First-principles data

## ferroelectric Pca2_1 Hf0.5Zr0.5O2(001) film sandwiched between W(110) electrodes under short-circuit conditions, 8 cation planes thick, ordered alloy, bcc W strained to fit the film, single domain, polarization counted from cubic fluorite, with Si in place of all the outermost cations at its top interface, polarized away from the top interface
r2SCAN+rVV10 results
remark: not checked against measurements; an interface reacted
change in electron barrier height at the top interface relative to the stoichiometric interface: 0.09 eV

## ferroelectric Pca2_1 Hf0.5Zr0.5O2(111) film sandwiched between Ru(0001) electrodes under short-circuit conditions, 6 cation planes thick, ordered alloy, hcp Ru strained to fit the film, abrupt single-domain model, polarization counted from cubic fluorite, with La in place of all the outermost cations and 1/2 O removed for each outermost cation at its top interface, polarized toward the top interface
PBEsol on r2SCAN+rVV10 geometries results
remark: not checked against measurements
change in electron barrier height at the top interface relative to the stoichiometric interface: 0.19 eV

## short-circuited Pt(111)/wurtzite Al0.67Sc0.33N(0001)/Pt(111) capacitor, 8 cation planes thick, ordered alloy with zigzag chains of the rarer cation, fcc Pt strained to fit the film, abrupt single-domain model, with Mg in place of all the outermost cations at its top interface, polarized away from the top interface
LDA on r2SCAN+rVV10 geometries results
remark: not checked against measurements
change in electron barrier height at the top interface relative to the stoichiometric interface: 0.23 eV

## short-circuited SrRuO3/PbTiO3/SrRuO3 (001) capacitor with a tetragonal P4mm film and RuO2-terminated electrodes, 17 cation planes thick, ending in PbO, cubic perovskite SrRuO3 strained to fit the film, abrupt single-domain model, with Sr in place of all the outermost cations at its top interface, polarized toward the top interface
LDA on r2SCAN+rVV10 geometries results
remark: not checked against measurements; carriers spilled into the film in r2SCAN+rVV10, so barriers and fields reflect a pinned band edge, not the interface; a band edge is near the Fermi level in r2SCAN+rVV10, so carriers may spill into the film in the reference capacitor
change in electron barrier height at the top interface relative to the stoichiometric interface: -0.15 eV

## short-circuited Mo(110)/wurtzite Al0.67Sc0.33N(0001)/Mo(110) capacitor, 8 cation planes thick, ordered alloy with zigzag chains of the rarer cation, bcc Mo strained to fit the film, abrupt single-domain model, with 2/3 N added for each outermost cation at its top interface, polarized toward the top interface
RPBE on r2SCAN+rVV10 geometries results
remark: not checked against measurements
change in electron barrier height at the top interface relative to the stoichiometric interface: 0.19 eV

## a shorted capacitor of wurtzite Al0.67Sc0.33N (0001) between Al(111) electrodes, 8 cation planes thick, ordered alloy with zigzag chains of the rarer cation, fcc Al strained to fit the film, abrupt single-domain model, with 1/3 N removed for each outermost cation at its top interface, polarized toward the top interface
TASK on r2SCAN+rVV10 geometries results
remark: not checked against measurements; an electrode reconstructed; an electrode reconstructed in the reference capacitor
change in electron barrier height at the top interface relative to the stoichiometric interface: -0.66 eV

## zero-bias junction of FE Hf0.5Zr0.5O2(001) (Pca2_1) with Ti-terminated TiN(111) on both sides, 8 cation planes thick, ordered alloy, rock-salt TiN strained to fit the film, abrupt single-domain model, polarization counted from cubic fluorite, with 1/6 O removed for each outermost cation at its top interface, polarized away from the top interface
LDA on r2SCAN+rVV10 geometries results
remark: not checked against measurements; the film became distorted at an interface; the reference film became distorted at an interface
change in electron barrier height at the top interface relative to the stoichiometric interface: -0.04 eV

## T-phase (P4mm) PbTiO3 (001) layer between two grounded Pt (001) contacts, 17 cation planes thick, ending in PbO, fcc Pt strained to fit the film, single domain, with Ba in place of all the outermost cations at its top interface, polarized away from the top interface
PBEsol on r2SCAN+rVV10 geometries results
remark: not checked against measurements; an interface reacted
change in electron barrier height at the top interface relative to the stoichiometric interface: 0.18 eV

## a shorted capacitor of polar (Pca21) Hf0.5Zr0.5O2 (001) between Mo(110) electrodes, 8 cation planes thick, ordered alloy, bcc Mo strained to fit the film, abrupt single-domain model, polarization counted from cubic fluorite, with 1/6 O removed for each outermost cation at its top interface, polarized toward the top interface
LDA on r2SCAN+rVV10 geometries results
remark: not checked against measurements
change in electron barrier height at the top interface relative to the stoichiometric interface: 0.09 eV

## short-circuited SrRuO3/BaTiO3/SrRuO3 (001) capacitor with a tetragonal P4mm film and SrO-terminated electrodes, 17 cation planes thick, ending in TiO2, cubic perovskite SrRuO3 strained to fit the film, abrupt single-domain model, with Hf in place of all the outermost cations at its top interface, polarized away from the top interface
r2SCAN+rVV10 results
remark: not checked against measurements
change in electron barrier height at the top interface relative to the stoichiometric interface: -0.08 eV